{"formula": "Ca₂O₆SbY", "sg": "Fm3̄m, cubic", "xc": "SCAN+rVV10", "strong optical absorption onset E_onset at 10 μm⁻¹ [eV]": 5.572, "R(589 nm) [%]": 10.37, "refractive index at 589 nm": 1.950, "589 nm extinction coefficient": 0.000, "refractive index at 193 nm": 2.811, "193 nm extinction coefficient": 1.179}
{"formula": "KNb₃O₉Rb₂", "sg": "P3m1, trigonal", "case": "pressurized to 12 GPa", "xc": "hybrid DFT (HSE06)", "strong optical absorption onset E_onset at 10 μm⁻¹ [eV]": 4.396, "R(589 nm) [%]": 14.14, "refractive index at 589 nm": 2.205, "589 nm extinction coefficient": 0.000, "refractive index at 193 nm": 2.342, "193 nm extinction coefficient": 1.142}
{"formula": "Ba₅OSb₂Se", "sg": "P4/mmm, tetragonal", "xc": "r2SCAN+D4", "strong optical absorption onset E_onset at 10 μm⁻¹ [eV]": 1.797, "R(589 nm) [%]": 29.95, "refractive index at 589 nm": 3.186, "589 nm extinction coefficient": 0.820, "refractive index at 193 nm": 1.379, "193 nm extinction coefficient": 1.746}
{"formula": "Cl₃Ge", "sg": "R3̄, rhombohedral", "case": "pressurized to 4 GPa", "xc": "evGW0@r2SCAN", "strong optical absorption onset E_onset at 10 μm⁻¹ [eV]": 6.842, "589 nm extinction coefficient": 0.000}
{"formula": "Nb₂O₅", "sg": "Pnma, orthorhombic", "experimental value": "Nb2O5 (B, C2/c): refractive index = 2.64 (at 632.8 nm)", "xc": "hybrid DFT (HSE06)", "strong optical absorption onset E_onset at 10 μm⁻¹ [eV]": 5.301, "R(589 nm) [%]": 12.74, "refractive index at 589 nm": 2.110, "589 nm extinction coefficient": 0.000, "refractive index at 193 nm": 2.689, "193 nm extinction coefficient": 1.127}
{"formula": "N₂O₆SbSr₄Ta", "sg": "Amm2, orthorhombic", "xc": "DFT (r2SCAN)", "strong optical absorption onset E_onset at 10 μm⁻¹ [eV]": 4.585, "R(589 nm) [%]": 13.70, "refractive index at 589 nm": 2.175, "589 nm extinction coefficient": 0.000, "refractive index at 193 nm": 1.846, "193 nm extinction coefficient": 1.120}
{"formula": "AgInOS", "sg": "P2₁/c, monoclinic", "xc": "GAM", "remark": "doubtful: this method may have relaxed the cell to another structure than the given one", "strong optical absorption onset E_onset at 10 μm⁻¹ [eV]": 2.821, "R(589 nm) [%]": 18.51, "refractive index at 589 nm": 2.486, "589 nm extinction coefficient": 0.226, "refractive index at 193 nm": 1.742, "193 nm extinction coefficient": 1.302}
{"formula": "F₆Na₂Te", "sg": "P3̄1m, trigonal", "case": "ordered P3̄1m structure with 33% unlike-atom pairs", "xc": "DFT-PBEsol", "strong optical absorption onset E_onset at 10 μm⁻¹ [eV]": 2.278, "R(589 nm) [%]": 21.01, "refractive index at 589 nm": 2.691, "589 nm extinction coefficient": 0.057, "193 nm extinction coefficient": 1.273}
{"formula": "GePdS₃", "sg": "C2/m, monoclinic", "xc": "ωB97X", "strong optical absorption onset E_onset at 10 μm⁻¹ [eV]": 7.721, "R(589 nm) [%]": 12.99, "refractive index at 589 nm": 2.127, "589 nm extinction coefficient": 0.000, "refractive index at 193 nm": 2.522, "193 nm extinction coefficient": 0.000}
{"formula": "ordered CaZr₀.₅Ti₀.₅O₃", "sg": "P4/mmm, tetragonal", "xc": "DD-r2SCANH", "strong optical absorption onset E_onset at 10 μm⁻¹ [eV]": 5.187, "R(589 nm) [%]": 12.04, "refractive index at 589 nm": 2.063, "589 nm extinction coefficient": 0.000, "refractive index at 193 nm": 2.296, "193 nm extinction coefficient": 1.221}
{"formula": "ordered FrNa₀.₅Li₀.₅Se", "sg": "P4̄m2, tetragonal", "case": "under uniaxial strain of -3% in the [100] direction", "xc": "DFT-PBEsol", "strong optical absorption onset E_onset at 10 μm⁻¹ [eV]": 3.164, "R(589 nm) [%]": 19.82, "refractive index at 589 nm": 2.594, "589 nm extinction coefficient": 0.153, "refractive index at 193 nm": 1.389, "193 nm extinction coefficient": 1.432}
{"formula": "ordered MgZr₀.₅Ti₀.₅O₃", "sg": "R3, rhombohedral", "case": "+3% (112̄0) biaxial strain", "xc": "hybrid DFT (HSE06)", "strong optical absorption onset E_onset at 10 μm⁻¹ [eV]": 5.364, "R(589 nm) [%]": 11.67, "refractive index at 589 nm": 2.038, "589 nm extinction coefficient": 0.000, "refractive index at 193 nm": 2.181, "193 nm extinction coefficient": 0.813}